Simulation summary

We ran r2SCAN+rVV10 on the point defect Br_{S} in 1T-niobium(IV) sulfide (1/18 substitution) (remark: doubtful: it includes the strain energy of another functional's geometry) and found that its energy of substitution is -0.64 eV. When the point defect S_{P} in Ba4Au2AsP (space group #10) (1/4 substitution) is calculated with r2SCAN+D3(BJ), the energy of substitution is -2.25 eV. We ran DFT-PBEsol on the point defect Mo_{Al} in double perovskite strontium aluminum tantalate (space group #225) (1/4 substitution) (remark: doubtful: it includes the strain energy of another functional's geometry) and found that its energy of substitution is 4.60 eV. When the point defect Pb_{Zr} (site 3 of 4) in HfZr4CN4 (space group #107) (1/20 substitution) is calculated with OFR2 (remark: doubtful: it includes the strain energy of another functional's geometry), the energy of substitution is 6.81 eV. We ran r2SCAN+rVV10 on the point defect Ir_{Pt} (4-fold site) in Y2Pt3CuGe4 (space group #21) (1/9 substitution) and found that its energy of substitution is 0.59 eV. We ran MACE-MPA-0 (machine-learned potential) on the point defect Ge_{Nb} in Sr2InNbO6 (space group #14) (1/4 substitution) and found that its energy of substitution is 4.98 eV. When the point defect Cl_{S} (site 1 of 3) in La3NiInS7 (space group #173) (1/14 substitution) is calculated with DFT-HSE06 (remark: not the ground state; doubtful: it includes the strain energy of another functional's geometry), the energy of substitution is 0.37 eV. When the point defect Pb_{Ag} in AgInSn2 (space group #123) (1/9 substitution) is calculated with rev-vdW-DF2 (remark: doubtful: it includes the strain energy of another functional's geometry), the energy of substitution is 0.40 eV. We ran rVV10 on Sb substituting for Te (6-fold site) in Bi2Te3-type In2Te3 (space group R-3m) (1 in 21) and found that its energy of substitution is 0.72 eV. When the point defect Mn_{Zr} in ZrGeO4 (zirconium orthogermanate) (space group #15) (1/4 substitution) is calculated with DFT-PBEsol (remark: doubtful: it relaxed to a cell whose proportions differ from the given one's by over 8%), the energy of substitution is 7.79 eV. We ran DFT-HSE06 on the point defect Hf_{Sc} (12-fold site) in Sc4O (space group #221) (1/32 substitution) and found that its energy of substitution is -0.13 eV. When Cs substituting for Ba in Ba3GeO5 (space group P-43m) (1 in 12) is calculated with DFT-PBEsol, the energy of substitution is 3.57 eV. We ran DFT-PBEsol on the point defect Zn_{Ga} in GaAlB2As4 (space group #38) (1/4 substitution) and found that its energy of substitution is 0.29 eV. We ran SG4 on the point defect P_{S} (site 3 of 4) in Pb7SnS8 (space group #123) (1/16 substitution) (remark: doubtful) and found that its energy of substitution is 1.54 eV. We ran SevenNet-l3i5 (machine-learned potential) on the point defect Al_{Sn} (site 2 of 3) in Sn3Ge4Se2Te5 (space group #8) (1/9 substitution) and found that its energy of substitution is 0.20 eV. When the point defect Pb_{Zr} in c-trizirconium tetranitride (1/12 substitution) is calculated with DFT-PBEsol, the energy of substitution is 7.66 eV. When the point defect Ti_{Sb} (6-fold site) in Sb4Te3 (space group #166) (1/16 substitution) is calculated with SCAN+rVV10 (remark: doubtful: it includes the strain energy of another functional's geometry), the energy of substitution is -1.27 eV. When the point defect Ga_{In} (next to 4 As) in In5AlP4As2 (space group #115) (1/20 substitution) is calculated with DFT-PBEsol, the energy of substitution is -0.25 eV. We ran PBEsol+D3(BJ) on the point defect Sb_{Ge} in GeSi7 (space group #166) (biaxially strained by +0.8% in the (0001) plane ({111} in cubic notation), substituted fraction 1/4) (remark: doubtful: it includes the strain energy of another functional's geometry) and found that its energy of substitution is 0.20 eV. We ran r2SCAN+rVV10 on the point defect Co_{Rh} in Hf3Rh2PdGaAl2 (space group #8) (1/6 substitution) and found that its energy of substitution is 1.21 eV. We ran PET-OMAD-S (machine-learned potential) on the point defect Ta_{Ag} in beta-silver aluminium oxide (1/8 substitution) and found that its energy of substitution is 0.00 eV. We ran DFT-HSE06 on S substituting for P (next to 2 Ga and 2 In) in InGaPAs (space group Pmm2) (1 in 8) (remark: doubtful: it includes the strain energy of another functional's geometry) and found that its energy of substitution is 0.58 eV. When the point defect Te_{As} (site 1 of 2) in In3PAsSb (space group #6) (1/4 substitution) is calculated with DFT-r2SCAN (remark: doubtful), the energy of substitution is 0.45 eV. When the point defect Cr_{Cu} in Cu2NiZnTe4 (space group #121) (1/8 substitution) is calculated with DFT-r2SCAN (remark: doubtful: the cells may be in different spin or electronic states, so their differences needn't come from the stated change), the energy of substitution is -0.09 eV.